Simulation summary

compound & symmetry & theory & theoretical energy band gap [eV] \\
\hline
AlInZnSe$_{4}$ & No. 82 & HSE & 2.47 \\